First-principles data

At the PBEsol level, trigonal ordered Sr0.5Ca0.5CuAs (P-3m1) (remark: without LO-TO splitting) shows a highest Γ-point phonon frequency of 221 cm^-1. At the PBEsol+DMFT level, a (10-10) film of SnIn2Rh2 (~8 Å thick, indexed on the ordered crystal's axes, outermost In replaced by Al) shows a maximum long-time d-shell magnetic moment in the paramagnetic phase of 0.041 μB, a maximum instantaneous local moment of a d shell of 1.129 μB and a QP mass enhancement of 1.072.